{"compound": "monoclinic Ni₁₀HgAu", "space_group": "C2/m", "method": "SevenNet-l3i5 (machine-learned potential)", "mean atomic volume [Å³ per atom]": 12.2}
{"compound": "NiGe2", "space_group": "C2/m", "method": "r2SCAN", "mean atomic volume [Å³ per atom]": 15.0}